DFT results

## Y8As4PSe3 (R-3m, no. 166), neutral yttrium vacancy (next to 3 As, 1 P and 2 Se), 32-atom simulation cell, with respect to the elemental phases
DFT (PBEsol) results
defect formation energy: 3.80 eV

## Mo4NiCuAl10 (Pmmm), neutral Al vacancy (next to 8 Al and 4 Mo), 32-atom cell, from the pure elements
r2SCAN meta-GGA results
defect formation energy: 2.35 eV

## LaPbSbO6 (P312, no. 149), neutral oxygen vacancy, 27-atom simulation cell, with respect to the elemental phases
DFT (PBEsol) results
defect formation energy: 2.50 eV

## BaNiSe2O8 (R-3, no. 148), neutral oxygen self-interstitial, 36-atom simulation cell, with respect to the elemental phases
SOGGA11 results
remark: doubtful: it includes the strain energy of another functional's geometry
defect formation energy: 3.18 eV

## Li2PdSb (F-43m), neutral Li-on-Sb antisite, 32-atom cell, from the pure elements
vdW-DF3-opt1 results
remark: doubtful: it includes the strain energy of another functional's geometry
defect formation energy: 1.53 eV

## SnHfNb2S8 (P2/m, no. 10), neutral tin-on-niobium antisite (site 1 of 2), 24-atom simulation cell, with respect to the elemental phases
MS-B86bl results
remark: doubtful: it includes the strain energy of another functional's geometry
defect formation energy: 1.97 eV

## Ru5Rh (C2/m, no. 12), neutral rhodium vacancy, supercell of 36 atoms, under rhodium-rich conditions
DFT (PBEsol) results
defect formation energy: 2.75 eV

## HfPd5In4 (P4/mmm, no. 123), neutral indium vacancy (next to 6 In and 8 Pd), 40-atom simulation cell, with respect to the elemental phases
r2SCAN meta-GGA results
defect formation energy: 1.58 eV

## HfPtCuIn (F-43m, no. 216), neutral hafnium vacancy, 32-atom simulation cell, with respect to the elemental phases
DFT (PBEsol) results
remark: doubtful
defect formation energy: 1.58 eV

## Mg3Pd4Al (I4/mmm), neutral Al vacancy, 32-atom cell, from the pure elements
BEEF-vdW results
remark: doubtful: it includes the strain energy of another functional's geometry
defect formation energy: 2.11 eV

## BaSrPtZn (R3m), neutral Sr-on-Pt antisite, 28-atom cell, from the pure elements
r2SCAN meta-GGA results
defect formation energy: 4.10 eV

## Sc3Ru3Ge2Si (P-62m, no. 189), neutral scandium-on-ruthenium antisite, 27-atom simulation cell, with respect to the elemental phases
SevenNet-0 (machine-learned potential) results
defect formation energy: 0.81 eV

## MgRh4Ge6 (I-42m, no. 121), neutral germanium vacancy (site 2 of 2), 33-atom simulation cell, with respect to the elemental phases
PET-OMat-S (machine-learned potential) results
defect formation energy: 1.81 eV

## Ga3PAsSb (P-4m2, no. 115), neutral phosphorus self-interstitial, 24-atom simulation cell, with respect to the elemental phases
HSE06 hybrid DFT results
remark: doubtful: it includes the strain energy of another functional's geometry
defect formation energy: 2.84 eV

## Sc5CO5 (C2/m, no. 12), neutral oxygen vacancy (site 1 of 3), 33-atom simulation cell, with respect to the elemental phases
TM results
remark: doubtful: it includes the strain energy of another functional's geometry
defect formation energy: 6.96 eV

## TaIrCu4 (F-43m), neutral Ta-on-Ir antisite, 24-atom cell, from the pure elements
DFT (PBEsol) results
defect formation energy: 1.51 eV

## SrAg2SnS3Se (P1, no. 1), neutral silver vacancy (site 2 of 2), 32-atom simulation cell, with respect to the elemental phases
r2SCAN meta-GGA results
defect formation energy: 0.34 eV

## URuSn (P31m, no. 157), neutral tin vacancy, 27-atom simulation cell, with respect to the elemental phases
PBEsol+D3(BJ)-ATM results
remark: doubtful: it includes the strain energy of another functional's geometry
defect formation energy: 1.59 eV

## BaSc2Pt2 (I4/mmm), neutral Sc-on-Ba antisite, 25-atom cell, from the pure elements
DFT (PBEsol) results
defect formation energy: 0.72 eV

## Ba2Ag4BiAs3 (P-4m2, no. 115), neutral interstitial krypton atom, 30-atom simulation cell, with respect to the elemental phases
HSE06 hybrid DFT results
remark: doubtful: it includes the strain energy of another functional's geometry
defect formation energy: 4.11 eV

## RaSrBr4 (R-3m, no. 166), neutral strontium self-interstitial, 24-atom simulation cell, with respect to the elemental phases
MS0 results
remark: doubtful: it includes the strain energy of another functional's geometry
defect formation energy: 2.30 eV

## Ga6AlBAs8 (Pm, no. 6), neutral interstitial hydrogen atom, 32-atom simulation cell, with respect to the elemental phases
DFT (PBEsol) results
defect formation energy: 0.18 eV

## Cd6S2SeTe3 (Cm), neutral Cu interstitial, 36-atom cell, from the pure elements
DFT (PBEsol) results
defect formation energy: 1.60 eV

## TiPt6Sn (P4/mmm, no. 123), neutral titanium-on-tin antisite, 32-atom simulation cell, with respect to the elemental phases
HSE06 hybrid DFT results
remark: doubtful: it includes the strain energy of another functional's geometry
defect formation energy: -1.59 eV